Computed values

1. NbMo4 (I4/m), (100) surface, 3.5 Å film: HISS E_vac − EF 4.25 eV
2. Ti5Se4 (I4/m), S dopant on a Se site (S_Se), substituted fraction x = 1/12: SG4 average DOS within approximately ±0.4 eV of the Fermi level 0.732 states/eV per atom
3. MgLa2HfO6, (11-20)-cut slab, around 11 angstroms thick, outermost oxygen swapped out for selenium: hybrid DFT (HSE06) theoretical lowest direct bandgap 3.762 eV
4. VTlF2(11-20) (R-3m), t_film = 8.2 Å: CHGNet 0.3.0 (machine-learned potential) E_surf 0.47 J m⁻²
5. Hf3Zr3TiN8 (R-3m), neutral C interstitial (C_i), 60-atom supercell: HSEsol average DOS within approximately ±0.4 eV of the Fermi level 0.154 states/eV per atom
6. TaPtSe3Te (Cm), 2D slab, thickness of 4 layers: rev-vdW-DF2 (remark: doubtful) E_vac − EF 4.37 eV
7. Sc3Pt7Si4 (P-1), Zr dopant on a Sc site (Zr_Sc) (16-fold site), substituted fraction x = 1/6: DFT (r2SCAN) substitution energy 0.48 eV
8. Pd6Au5Al (Immm): DFT (r2SCAN) V/N 15.9 Å³/atom
9. Cs2AgAs (Cmcm): MS-PBEl formation energy -0.37 eV atom⁻¹
10. CaS2O6, Sc dopant on a Ca site (Sc_Ca) in a sheet, substituted fraction x = 1/4: hybrid DFT (HSE06) substitution energy 1.88 eV
11. Mg2SiO4(010) (Fddd), t_film = 4.7 Å: hybrid DFT (HSE06) theoretical lowest direct bandgap 5.233 eV [measured: bulk Mg2SiO4 (forsterite, Pnma): optical gap 7.5 eV (single crystal, onset of absorption, possibly excitonic, band gap may be higher, optical transmission)]
12. Be3N2(10-10) (P63/mmc), t_film = 4.9 Å: N12-SX valence band maximum below the vacuum level 5.59 eV
13. ordered ZrCuGe0.5Si0.5P (P-4m2): MS-PBEl average DOS within approximately ±0.4 eV of the Fermi level 0.156 states/eV per atom
14. Zr6CoSe2 (P31m), neutral vacant Zr site (Va_Zr) (14-fold site), 27-atom supercell: hybrid DFT (HSE06) average DOS within approximately ±0.4 eV of the Fermi level 0.537 states/eV per atom
15. ordered Hf0.5Zr0.5Si2C3 (Cm): DFT (r2SCAN) hole effective mass (harmonic mean over directions) 0.861 mₑ, G_VRH 76.60 GPa, isotropic Young's modulus in the Voigt–Reuss–Hill (VRH) scheme 202.8 GPa, energy of mixing ΔE_mix (reference states: ZrSi2C3 and HfSi2C3, both in space group Imm2) 0.580 meV per atom, ν (Hill average) 0.324, polycrystalline longitudinal elastic wave velocity vl 7.509 km/s
16. CSn2Pb (Pmn21): PET-OMat-S (machine-learned potential) (remark: doubtful: the cell and its end members may not have kept one structure) energy of mixing ΔE_mix (reference states: CPb3 and CSn3, both in space group Pmmn) -12.18 meV per atom
17. ordered In2.5Ga0.5N2As (P1), P dopant on an As site (P_As) (next to 1 Ga and 3 In), substituted fraction x = 1/4: r2SCAN+rVV10 average DOS within approximately ±0.4 eV of the Fermi level 0.057 states/eV per atom
18. TaNi2Au (Fmmm): DFT (PBEsol) average DOS within approximately ±0.4 eV of the Fermi level 0.780 states/eV per atom, G_VRH 58.99 GPa, isotropic Young's modulus in the Voigt–Reuss–Hill (VRH) scheme 163.2 GPa, ν (Hill average) 0.383, polycrystalline longitudinal elastic wave velocity vl 4.530 km/s, aggregate shear-wave velocity VS 1.972 km/s
19. TiZnGa (P-6m2): hybrid DFT (HSE06) theoretical band-gap energy 0.00 eV
20. IrCoPtAl(110) (P4mm), t_film = 3.9 Å: HISS (remark: doubtful) spin polarisation in the vicinity of the Fermi level 14.40 %
21. NbMo8 (I4/mmm): r2SCAN+rVV10 average DOS within approximately ±0.4 eV of the Fermi level 0.562 states/eV per atom
22. Y3RhPd2In2Sn(010) (Amm2), t_film = 13.2 Å: DFT (PBEsol) average DOS within approximately ±0.2 eV of the Fermi level 0.700 states/eV per atom
23. Sc2NbZn (P4/mmm): SevenNet-l3i5 (machine-learned potential) lowest zone-center optical phonon frequency (negative if imaginary) 88.02 cm-1
24. Ag2Sn(100) (I4/mmm), t_film = 3.6 Å: hybrid DFT (HSE06) E_vac − EF 4.18 eV